DFT results

DFT (r2SCAN) predicts that Si at infinite dilution in TiRu₃O₈ in No. 71 (remark: it replaces Ti) has a heat of solution at saturation of 0.83 eV and a change of volume of -7.2 Å³ per solute atom.
DD-RSH-CAM gives a Cd-on-Mg antisite (Cd_Mg) in ordered Mg₀.₂₅Cd₀.₇₅O in No. 47 (remark: further charges may be stable) a transition level above valence band (+2/0) of 0.02 eV and a transition level below conduction band (+2/0) of 2.06 eV.
r2SCAN with HSE06 band edges predicts that interstitial Mg in ilmenite-type MgSnO3 in R-3 (in the growth that favours it most) (remark: further charges may be stable) has a formation energy with Fermi level at valence band top (charge +2) of -3.73 eV.
DFT (r2SCAN) gives B1 caesium fluoride(210) surface (half a plane of CsF termination above CsF, from the bulk band edges) an electron affinity of -0.40 eV.
r2SCAN with HSE06 band edges gives Mg incorporated on the Li sublattice (Mg_Li) in Li₃Zn₂SbO₆ in No. 12 (4g site at (0, 0.33, 0), under growth conditions most favorable to the defect) (remark: further charges may be stable) a formation energy with Fermi level at valence band top (charge +1) of -2.48 eV and a formation energy with Fermi level at valence band top (charge -1) of 6.30 eV.
DFT (r2SCAN) gives Hf₂Ti₂C₃(100) surface in No. 12 (Hf termination above Ti and, on the other side, C termination above Hf) a mean surface energy of 3.31 J/m² and a mean tensile surface stress averaged over directions of -1.2 N/m.
r2SCAN with HSE06 band edges gives the H interstitial (Hᵢ) in C3A (Ca₃Al₂O₆) in No. 139 (under the most favorable growth conditions for the defect) a formation energy with Fermi level at valence band top (charge +1) of -0.29 eV and a formation energy with Fermi level at valence band top (charge -1) of 3.00 eV.
r2SCAN with HSE06 band edges predicts that a Sr-on-Y antisite (Sr_Y) in strontium yttrate (SrY₂O₄) in No. 63 (remark: further charges may be stable) has a unpaired electrons (charge 0) of 1 and a unpaired electrons (charge -1) of 0.00.
DD-RSH-CAM predicts that N incorporated on the O sublattice (N_O) in barylite-1O (BaBe₂Si₂O₇) (site at 0 0.78 0.41, multiplicity 2, Wyckoff letter a) has a transition level above valence band (+3/+2) of 1.52 eV, a transition level below conduction band (+3/+2) of 8.35 eV, a transition level above valence band (0/-1) of 4.32 eV and a transition level below conduction band (0/-1) of 5.55 eV.
DFT (r2SCAN) gives Pt₂CuIn(100) surface in No. 123 (PtIn termination above PtCu) a work function of 4.40 eV.
r2SCAN with HSE06 band edges predicts that Mg incorporated on the Sc sublattice (Mg_Sc) in Sc₁₁Nb₃O₂₄ in No. 1 (1a site (0.3, 0.64, 0.83), most favorable growth conditions for the defect) has a formation energy with Fermi level at valence band top (charge +1) of 0.85 eV and a formation energy with Fermi level at valence band top (charge -1) of 2.44 eV.
r2SCAN with HSE06 band edges predicts that a Ca monovacancy (V_Ca) in rock-salt calcium monosulfide in No. 225 (under the most favorable growth conditions for the defect) has a formation energy with Fermi level in mid gap of 1.22 eV.